DFT results

At the PET-MAD-S 1.6 (machine-learned potential) level, tetragonal Li2SrAsP (space group I4mm, #107) shows a C44 of 45.56 GPa, a Poisson's ratio νH in the Hill approximation of 0.142, a vL (polycrystal) of 5.411 km/s, a transverse wave speed cT in a polycrystalline solid of 3.496 km/s and a Debye temperature derived from elastic moduli of 424.6 K.

According to EAM (force field), tetragonal intermetallic FeNi5 (space group P4/mmm, #123) (+3% biaxial strain in the (001) plane, other dimensions held) has an E(ε) − E(0) of 24.66 meV per atom and a half-trace of the in-plane stress tensor (compression negative) of 11.29 GPa.

At the DFT (PBEsol) level, ScCrFe2C (space group P4/mmm) shows a K0 of 220 GPa.

According to DFT (PBEsol), monoclinic Ag4C4N4Te3S (space group Pm, #6) (+4.5% biaxial strain in the (001) plane, other dimensions held) has a 50th-percentile optical transition energy of 5.047 eV, an E(ε) − E(0) of 8.555 meV per atom and a half-trace of the in-plane stress tensor (compression negative) of 1.247 GPa.